First-principles data

At the PBE0 level, AlIn3N4 in P-43m (remark: doubtful: it includes the strain energy of another functional's geometry) shows an energy of mixing ΔE_mix (reference states: AlN and InN, both in space group F-43m) of 39.00 meV/atom.